Simulation summary

crystal, space group, case, method, remark, result
IrNi2Cu2Al5, P4mm, -, DFT (PBEsol), -, lowest optical phonon at the zone centre (negative if imaginary) 75.70 cm⁻¹
RbMgSb, P4/nmm, -, DFT (PBEsol), -, formation energy -0.58 eV/atom
MoSiC2, #115, at 7.5 GPa, DFT (PBEsol), -, lowest optical phonon at the zone centre (negative if imaginary) 186.1 cm⁻¹
cadmium orthogermanate, #55, -, SevenNet-l3i5 (machine-learned potential), -, lowest optical phonon at the zone centre (negative if imaginary) 74.39 cm⁻¹
TiCaP2O8, #12, under biaxial strain of +3.6% in the (100) plane, mTASK, -, computed smallest direct gap 3.528 eV
MnTlFrF5, #47, -, DFT (PBEsol), -, magnetic moment 0.00 μB/atom
SnGeO3, #63, -, N12-SX, doubtful, computed band gap 1.00 eV
Hg2SnZn3S6, #1, -2.4% axial strain in the [100] direction, DFT (PBEsol), -, "energy relative to the unstrained cell 1.932 meV/atom; uniaxial stress, positive in tension -1.086 GPa"